Calculations on a Re substitutional on Ta (site 2 of 2) in 4Hb-tantalum diselenide (on 1 of 12 sublattice sites) with r2SCAN+D3(BJ) yield a DOS near E_F (about ±0.4 eV) of 0.451 states/eV per atom.

With optB88-vdW, we obtain for an O substitutional on N (site 4 of 5) in monoclinic Nb₄TaN₅ (Cm) (10% O substitution) a DOS near E_F (about ±0.4 eV) of 0.162 states/eV per atom.

With r2SCAN, we obtain for YCoSi (P4/nmm) a DOS near E_F (about ±0.4 eV) of 0.665 states/eV per atom.

With OFR2, we obtain for tetragonal AuPt₉V₂ (P4/mmm) a DOS near E_F (about ±0.4 eV) of 0.935 states/eV per atom, a spin polarization ratio near the Fermi energy of 30.87 % and a maximum spin magnetic moment on a single atom of 1.015 μB.

With OFR2, we obtain for a Pt substitutional on Ni (site 1 of 3) in tetragonal Ni₃Ca₂P₄ (P4̄m2) (on 1 of 12 sublattice sites) a DOS near E_F (about ±0.4 eV) of 0.496 states/eV per atom.

Calculations on a neutral P monovacancy (5-fold site) in tetragonal Rh₇ScCa₂P₃ (I4̄m2) (26-site supercell) with TASK yield a DOS near E_F (about ±0.4 eV) of 0.568 states/eV per atom.

With PBEsol, we obtain for a Li substitutional on Ni (next to 2 Co, 2 Mn, 6 Ni and 2 Pd) in tetragonal Ni₃Pd₃CoMn (P4mm) (on 1 of 12 sublattice sites) a DOS near E_F (about ±0.4 eV) of 1.139 states/eV per atom, a spin polarization ratio near the Fermi energy of -45.62 %, a total spin moment m_s of the cell of 32.48 μB and a maximum spin magnetic moment on a single atom of 3.538 μB.

With PBEsol, we obtain for a Ba substitutional on Sr (site 2 of 4) in triclinic Ca₃Sr₇ (P1̄) (on 1 of 21 sublattice sites) a DOS near E_F (about ±0.4 eV) of 1.372 states/eV per atom.